Calculated properties

We ran MACE-MPA-0 (machine-learned potential) on RbGaGeBr₂Cl₄ [#5] and found that its volume is 34.0 Å³/atom.
We ran PBEsol on HfTa₃Nb₂C₆ [#156] and found that its phonon-limited resistivity at 300 K is 22.8 μΩ cm.